Simulation summary

Task: estimate the dielectric-dependent PBE0 result for an a-HfZnO3/GaN stack (remark: a learned potential made the glass).
Answer: calculated Eg (insulator) 5.010 eV

Q: What does r2SCAN+rVV10 give for 1L MoSe2 covered by BN(0001) (P6_3/mmc) (remark: an idealized interface; this method failed its lab check)?
A: The inverse interfacial capacitance density including ionic relaxation is 8.5 m²/F and the additional equivalent oxide thickness (EOT) including ionic relaxation is 2.9 Å.

Q: What does r2SCAN+rVV10 give for WO3(001) (P4/nmm) covered by Pt(100) (Fm-3m)?
A: The d_min (film–substrate) is 2.01 Å and the interface dipole Δ is -0.82 eV.

Q: What does r2SCAN+rVV10 give for CdS(100) (F-43m) covered by Sr2Nb5O9(001) (P4/mmm)?
A: The d_min (film–substrate) is 2.30 Å and the interface dipole Δ is -2.85 eV.

Task: estimate the r2SCAN+rVV10 result for BN(110) (F-43m) covered by NiSi2(110) (Fm-3m) (remark: this method failed a lab check: work of separation).
Answer: work of separation per unit area 0.85 J m⁻²

Q: What does r2SCAN with HSE06 band edges give for Ti3Au on GaN(10-10) (remark: this method failed its lab check)?
A: The n-type Schottky barrier height is 1.07 eV and the p-type Schottky barrier height is 2.09 eV.

Task: estimate the HSE06 + SOC result for the InSb/In0.8125Al0.0625Ga0.125Sb heterojunction, (001) orientation, at the in-plane lattice constant of InSb.
Answer: conduction band offset Ec(In0.8125Al0.0625Ga0.125Sb) − Ec(InSb) -0.002 eV, valence band offset Ev(InSb) − Ev(In0.8125Al0.0625Ga0.125Sb) -0.020 eV, calculated energy gap of InSb 0.077 eV and calculated energy gap of In0.8125Al0.0625Ga0.125Sb 0.055 eV

Q: What does r²SCAN give for ZrB2(0001)/GaN(0001) interface with C substituted for N (2.85×10¹⁴ per cm²) (remark: a lone dopant may differ; an idealized interface; this method failed its lab check on Si and Ge)?
A: The relative energy (N site in bulk-like GaN vs. main interface site) is 1.06 eV, the energy at the N site in the sixth atomic layer of GaN relative to the main interface site is 0.92 eV, the energy difference ΔE when replacing N in the fourth GaN atomic layer, measured from the main interface site is 0.64 eV and the energy at the N site in the second atomic layer of GaN relative to the main interface site is 0.00 eV.

Q: What does r2SCAN+rVV10 give for R-3m Sb(0001) on R-3c Fe2O3(0001)?
A: The d_min (film–substrate) is 2.67 Å and the interface dipole Δ is 0.18 eV.

Q: What does r2SCAN+rVV10 with HSE06 band edges give for a PdSb2(111) (Pa-3) contact to Mg2Sn(111) (Fm-3m) (remark: this method failed a lab check: a barrier's change between two metals on one substrate)?
A: The n-type Schottky barrier height is 0.22 eV and the p-type Schottky barrier height is -0.18 eV.

Q: What does r2SCAN+rVV10 give for SnO2(100) (P4_2/mnm) covered by Si2N2O(110) (Cmc2_1)?
A: The work of separation per unit area is 2.05 J m⁻², the d_min (film–substrate) is 1.66 Å and the interface dipole Δ is -0.45 eV.

Q: What does r2SCAN+rVV10 give for P4/nmm SmSF(001) on Cmcm La3TaO7(100)?
A: The work of separation per unit area is 0.41 J m⁻², the d_min (film–substrate) is 3.37 Å and the interface dipole Δ is 1.76 eV.

Task: estimate the r2SCAN+rVV10 with HSE06 band edges result for Ni(111)/1L SnS (remark: this method failed a lab check: a barrier's change between two contacts, against spectra).
Answer: n-type Schottky barrier height 0.692 eV and p-type Schottky barrier height 1.446 eV

Task: estimate the r2SCAN+rVV10 with HSE06 band edges result for Pmc21 ScAlN2(100) [wurtzite (11-20)] on Cmcm Ta3N5(001).
Answer: valence band offset Ev(ScAlN2) − Ev(Ta3N5) 0.52 eV and conduction band offset Ec(ScAlN2) − Ec(Ta3N5) 2.49 eV

Q: What does r2SCAN+rVV10 with HSE06 band edges give for the Tl(0001)/thortveitite-structured Y2Si2O7(111) interface?
A: The n-type Schottky barrier height is 2.20 eV.

Task: estimate the r2SCAN with HSE06 band edges result for PdAs2 on a 4H-SiC(000-1) substrate (remark: this method failed its lab check).
Answer: n-type Schottky barrier height 1.51 eV and p-type Schottky barrier height 1.62 eV